Simulation summary

When an unsupported (111) nanosheet comprising 5 cationic layers of c-ZrO₂ (Fm-3m) (adsorbate density 1 HF/45 Å² on each face) is calculated with LDA on r2SCAN+rVV10 geometries (remark: not checked against measurements), the bulk energy difference ΔE, parent phase minus monoclinic (P21/c) phase is 94.9 meV per cation. We ran r2SCAN+rVV10 on a free-standing rhombohedral (R3) HfO₂(111) slab with 5 cation layers (indexed on a 5.1 × 5.1 × 5.1 Å cell, with 2 × (O replaced by 2 F) on each face per 44 Å² cell, faces named by its polarization as cut) (remark: not checked against measurements) and found that its bulk energy difference ΔE, parent phase minus monoclinic (P21/c) phase is 189.1 meV per cation.